Formula	System	Theory	Remark	Shift in the O K-edge absorption threshold with respect to the same atom without the defect [eV]	ΔE_centroid (O K-edge XAS, relative to the same atom without the defect) [eV]
amorphous InGaZnO4 (cooled at 270 K/ps)	O atom (neighbours Ga at 1.86 Å (which has 5 O), Ga at 1.87 Å (3 O), Zn at 1.95 Å (5 O); 3.23 Å from the defect) at an O vacancy (charge 0; the missing O was bonded to 1 In, 2 Ga and 1 Zn; nearest metals Ga at 1.5 Å, Zn at 1.7 Å, Ga at 2.4 Å, In at 2.5 Å and In at 3.5 Å)	LAK with a full core hole on r2SCAN geometries	such values missed their lab check; a learned potential made the glass	-0.43	0.07